First-principles data

Formula	Symmetry	Case	observed	Theory	Remark	Result
cubic SnBr4	P-43m	on the lattice of SnCl4	-	HSE06+BSE	-	exciton binding energy (lowest direct state) 0.816 eV; excitation energy of the lowest-lying bright excitonic state 2.358 eV
monoclinic Nb2BaO6	C2/m	-0.8% uniaxial strain along [001]	-	G0W0+BSE	-	exciton binding energy (lowest direct state) 0.994 eV; refractive index n at 589 nm with electron-hole interaction 2.051
orthorhombic FeLiF4	Cmmm	-	-	HSE06+BSE	-	exciton binding energy (lowest direct state) 1.870 eV; excitation energy of the lowest-lying bright excitonic state 2.714 eV; refractive index n at 589 nm with electron-hole interaction 1.679
fluorite CeO2	-	-0.75% uniaxial strain along [001]	unstrained CeO2 (fluorite, Fm-3m): refractive index 2.1 (visible)	HSE06+BSE	doubtful	exciton binding energy (lowest direct state) 0.420 eV; excitation energy of the lowest-lying bright excitonic state 3.245 eV; refractive index n at 589 nm with electron-hole interaction 2.723
rhombohedral Fe2AgIO6	R3	-	-	HSE06+BSE	-	exciton binding energy (lowest direct state) 0.546 eV; excitation energy of the lowest-lying bright excitonic state 2.812 eV; refractive index n at 589 nm with electron-hole interaction 2.648
orthorhombic LiSiNO	Pmmn	-	-	G0W0+BSE	-	exciton binding energy (lowest direct state) 0.660 eV; refractive index n at 589 nm with electron-hole interaction 1.966
triclinic AlAgCl3Br	P1	on the lattice of AgGaCl3Br	-	G0W0+BSE	-	exciton binding energy (lowest direct state) 1.591 eV; excitation energy of the lowest-lying bright excitonic state 5.044 eV; refractive index n at 589 nm with electron-hole interaction 1.700
dolomite-type BaB2SnO6	-	-1.5% biaxial strain in the (0001) plane	-	HSE06+BSE	-	exciton binding energy (lowest direct state) 0.955 eV; refractive index n at 589 nm with electron-hole interaction 1.846
orthorhombic TiZr2HfO8	Cmmm	-	-	HSE06+BSE	-	exciton binding energy (lowest direct state) 0.708 eV; refractive index n at 589 nm with electron-hole interaction 2.279
monoclinic NbTaLu2O8	P2	-	-	HSE06+BSE	doubtful	exciton binding energy (lowest direct state) 1.022 eV; refractive index n at 589 nm with electron-hole interaction 2.233
cubic NbInO4	F-43m	-	-	HSE06+BSE	-	exciton binding energy (lowest direct state) 1.733 eV; excitation energy of the lowest-lying bright excitonic state 4.398 eV; refractive index n at 589 nm with electron-hole interaction 1.706
rhombohedral SiCl3	R-3	at 2 GPa	-	HSE06+BSE	-	exciton binding energy (lowest direct state) 1.556 eV; excitation energy of the lowest-lying bright excitonic state 4.859 eV; refractive index n at 589 nm with electron-hole interaction 1.853
triclinic BeMgCsF5	P1	-	-	HSE06+BSE	-	exciton binding energy (lowest direct state) 2.347 eV; excitation energy of the lowest-lying bright excitonic state 5.887 eV; refractive index n at 589 nm with electron-hole interaction 1.410
tetragonal Zr3GeO8	I-42m	+2.25% shear strain between [001] and [110]	-	HSE06+BSE	-	exciton binding energy (lowest direct state) 0.562 eV; excitation energy of the lowest-lying bright excitonic state 5.493 eV; refractive index n at 589 nm with electron-hole interaction 2.236
pyrophyllite dehydroxylate (Al2Si4O11)	-	-	-	G0W0+BSE	-	exciton binding energy (lowest direct state) 1.145 eV; excitation energy of the lowest-lying bright excitonic state 6.067 eV; refractive index n at 589 nm with electron-hole interaction 1.584
orthorhombic CaKCsBrI3	Imm2	on the lattice of CsRbCaBrI3	-	HSE06+BSE	-	exciton binding energy (lowest direct state) 0.726 eV; excitation energy of the lowest-lying bright excitonic state 4.051 eV; refractive index n at 589 nm with electron-hole interaction 1.976
tetragonal SnHfO4	I-4m2	-	-	HSE06+BSE	-	exciton binding energy (lowest direct state) 0.565 eV; excitation energy of the lowest-lying bright excitonic state 4.614 eV; refractive index n at 589 nm with electron-hole interaction 2.012
cubic BeO	Pm-3n	at 10 GPa	BeO (bromellite (wurtzite type), P63mc) at ambient pressure: refractive index 1.719 (at 589 nm); BeO (wurtzite, P63mc) at ambient pressure: exciton binding energy 0.175 eV	HSE06+BSE	-	exciton binding energy (lowest direct state) 0.731 eV; excitation energy of the lowest-lying bright excitonic state 6.474 eV; refractive index n at 589 nm with electron-hole interaction 1.659
rhombohedral ZrSrO3	R3c	-	-	HSE06+BSE	-	exciton binding energy (lowest direct state) 0.617 eV; refractive index n at 589 nm with electron-hole interaction 2.113
monoclinic Ba2CN2Br2	C2/m	-0.5% biaxial strain in the (001) plane	-	HSE06+BSE	-	exciton binding energy (lowest direct state) 1.146 eV; refractive index n at 589 nm with electron-hole interaction 1.996
β-ZrBaF6	-	+1.5% biaxial strain in the (001) plane	-	G0W0+BSE	-	exciton binding energy (lowest direct state) 2.420 eV; excitation energy of the lowest-lying bright excitonic state 9.092 eV; refractive index n at 589 nm with electron-hole interaction 1.542
cubic Ra2NaO6Br	Fm-3m	-1.5% biaxial strain in the (001) plane	-	HSE06+BSE	-	exciton binding energy (lowest direct state) 1.104 eV
rutile-type CaCl2	-	-	CaCl2 (hydrophilite, Pnnm): refractive index 1.605 (at 589 nm)	HSE06+BSE	-	exciton binding energy (lowest direct state) 1.361 eV; excitation energy of the lowest-lying bright excitonic state 5.744 eV; refractive index n at 589 nm with electron-hole interaction 1.778
delafossite AlAgO2	R-3m	+1.6% biaxial strain in the (0001) plane	-	HSE06+BSE	-	exciton binding energy (lowest direct state) 0.440 eV; excitation energy of the lowest-lying bright excitonic state 3.903 eV; refractive index n at 589 nm with electron-hole interaction 2.465